DFT results

LaYSbO2 (I4mm), neutral Sb vacancy, 25-atom cell
functional: MVS
remark: doubtful: the cell's symmetry or starting geometry may have kept it from a lower structure
density of states within about 0.4 eV of the Fermi level: 0.216 states/eV per atom